Simulation summary

## alpha-alumina [No. 167], Y on the Al site paired with Y on the Al site, charge -1, spin 1/2, about C1 symmetry, nucleus: Y with 7 O at 2.09 to 3.02 Å, part of the defect, 3.25 Å from the atom with the most spin
HSE results
remark: hardly checked against measurements for such a metal; the orbital term is left out, and may be large; the isotropic part lacks core polarization
smallest-magnitude principal value of the ⁸⁹Y hyperfine tensor: -20.3 MHz
intermediate-magnitude principal value of the ⁸⁹Y hyperfine tensor: -25.2 MHz
largest-magnitude principal value of the ⁸⁹Y hyperfine tensor: -32.4 MHz

## cubic Y2O3 [Ia-3], Hf on Y's site next to interstitial H, charge +1, spin 1/2, on the Y site with 6 O at a mean 2.28 Å, about C1 symmetry, nucleus: Y with 6 O at 2.26 to 2.33 Å and 1 H at 2.41 Å, 2.41 Å from the atom with the most spin
HSE results
remark: this charge is never the stable one; the isotropic part lacks core polarization
smallest-magnitude principal value of the ⁸⁹Y hyperfine tensor: 8.49 MHz
intermediate-magnitude principal value of the ⁸⁹Y hyperfine tensor: 8.99 MHz
largest-magnitude principal value of the ⁸⁹Y hyperfine tensor: 9.09 MHz